We ran DFT (LDA) on CuIn2SnO6 (copper indium tin oxide) [P-6m2] (at 10 GPa) and found that its electronic density of states near the Fermi level (within about 0.2 eV) is 0.252 states/eV per atom, its spin polarisation in the vicinity of the Fermi level is 57.79 % and its maximum site-projected spin moment is 0.549 μB. We ran LAK on Mo3Fe3Ga2 [R-3m] and found that its electronic density of states near the Fermi level (within about 0.2 eV) is 0.715 states/eV per atom, its spin polarisation in the vicinity of the Fermi level is -12.27 % and its maximum site-projected spin moment is 2.661 μB.